Calculated properties

FeCo2Mn2 (space group I4/mmm) | PBE | net moment: 0.79 μB per atom
TiVCo2 (space group Pmm2), +1.2% biaxial strain in the (001) plane | PET-OMAD-S (machine-learned potential) | energy relative to the unstrained cell: 3.379 meV/atom | mean in-plane stress, positive in tension: 3.620 GPa
Ga3ScO6 (space group R-3), R-3 order with 29% unlike pairs | MACE-MPA-0+D3(BJ) (machine-learned potential) | volume: 10.3 Å³ per atom
Ti2Ag (space group I4/mmm), +2% biaxial strain in the (001) plane, other dimensions held | PET-OMat-S (machine-learned potential) | energy relative to the unstrained cell: 9.028 meV/atom | mean in-plane stress, positive in tension: 3.850 GPa
Cs2AuAsCl6 (space group P4/mmm), on the lattice of Cs2AuSbCl6 | PBEsol (remark: doubtful: the k-mesh, or the interpolation on it, may be too coarse) | density of states at the Fermi level: 0.140 states/eV per atom
NiSi2 (space group Fm-3m) | r2SCAN | elastic constant C44: 88.83 GPa
ZrGe2SiO8 (space group Cmmm) | LDA | density: 5.674 g/cm³ | mean distance to the nearest neighbour: 1.849 Å
PdCo2B (space group Pnma), on the lattice of FeCo2B | SCAN | net moment: 0.69 μB per atom